DFT results

SnSr4I4 in C2/m by r²SCAN+rVV10 => nearest-neighbour bond length d(Sr–Sn) 3.15 Å, nearest-neighbour bond length d(Sr–I) 3.36 Å
IrCoScB2 in I-4m2 by r2SCAN meta-GGA => first-neighbor distance r(B–B) 2.01 Å, nearest-neighbour bond length d(Co–B) 2.14 Å, nearest-neighbour bond length d(Ir–B) 2.14 Å, nearest-neighbour bond length d(Sc–B) 2.75 Å
PdInSb in F-43m by r2SCAN meta-GGA => nearest-neighbour bond length d(Pd–In) 2.80 Å, nearest-neighbour bond length d(Pd–Sb) 2.80 Å
Sr2AsH in P2_1/c by r²SCAN+rVV10 => nearest-neighbour bond length d(Sr–H) 2.50 Å, nearest-neighbour bond length d(Sr–As) 3.12 Å
C13H10BrN3O in P-1 by r²SCAN+rVV10 => nearest-neighbour bond length d(H–N) 1.03 Å, nearest-neighbour bond length d(C–H) 1.08 Å, nearest-neighbour bond length d(C–O) 1.23 Å, nearest-neighbour bond length d(C–N) 1.31 Å, first-neighbor distance r(C–C) 1.38 Å, nearest-neighbour bond length d(C–Br) 1.90 Å
NiSbTe in P2_1/c by r2SCAN meta-GGA => nearest-neighbour bond length d(Ni–Sb) 2.57 Å, nearest-neighbour bond length d(Ni–Te) 2.59 Å
Li3InP2O8 in C2/m by r2SCAN meta-GGA => nearest-neighbour bond length d(P–O) 1.50 Å, nearest-neighbour bond length d(Li–O) 1.92 Å, nearest-neighbour bond length d(In–O) 2.14 Å
V2Te3 in P21/m by r2SCAN meta-GGA => nearest-neighbour bond length d(V–Te) 2.61 Å